Simulation summary

monoclinic Rb3NaAuICl2 (Pm) / r²SCAN / lowest optical phonon at the zone centre (negative if imaginary) 28.63 cm⁻¹